Calculated properties

BaCI (P2_1/c), (100) surface by rev-vdW-DF2 → E_vac − E_VBM 6.92 eV
BiSCl (Pnma), (100) surface by r2SCAN+rVV10 → E_vac − E_VBM 7.22 eV
Pb5Mg2O12 (C2/m), (100) surface by r2SCAN+rVV10 → E_vac − E_VBM 7.42 eV
ZnSnF6 (R-3), (01-12) surface by rev-vdW-DF2 → E_vac − E_VBM 10.12 eV
Ba2(O2)Cl2 (C2/m), (001) surface by vdW-DF-cx → E_vac − E_VBM 7.06 eV
Tl2MgS2 (Ibam), (010) surface by r2SCAN+rVV10 → E_vac − E_VBM 4.91 eV
HfNCl (R-3m), (0001) surface by rev-vdW-DF2 → E_vac − E_VBM 6.79 eV
CuAlTe2 (I-42d), (100) surface by r2SCAN+rVV10 → E_vac − E_VBM 5.34 eV
Nd2MgTiO6 (P21/c), (112) surface by r2SCAN (remark: 4f levels left out) → E_vac − E_VBM 6.35 eV
elpasolite Cs2NaBiCl6, (110) surface by vdW-DF3-opt2 → E_vac − E_VBM 6.64 eV
Sr2CuO2Cl (R-3m), (10-14) surface by r2SCAN+rVV10 → E_vac − E_VBM 3.71 eV
alpha-Li3BN2, (101) surface by r2SCAN+rVV10 → E_vac − E_VBM 3.82 eV
FeOCl-type ZrNCl, (001) surface by vdW-DF-cx → E_vac − E_VBM 6.54 eV
Ba2CuO2I (C2/m), (001) surface by r2SCAN+rVV10 → E_vac − E_VBM 4.66 eV
K2Cd2O3 (P21/c), (10-2) surface by r2SCAN+rVV10 → E_vac − E_VBM 3.54 eV
LiCe2N3 (Immm), (103) surface by r2SCAN+rVV10 → E_vac − E_VBM 3.25 eV